Simulation summary

According to rev-vdW-DF2, the band of the antisymmetric Si-C stretch of CH3 bonded to Si (mixed with the rock of CH3 bonded to Si; skeletal bend at Si bonded to two C, N and O; one mode per cell) at the reacting site after the step O-H* + SiMe3(NC4H8) → O-SiMe2(NC4H8)* + CH4 on amorphous SiO$_2$ surface carrying 4.1 × 10¹⁴ OH/cm² (cell area 1.5 nm²) (remark: such values missed their lab check in r2SCAN+rVV10; one small patch, and a learned potential made the glass; the product may have lower forms) has a harm. freq. of 788 cm-1.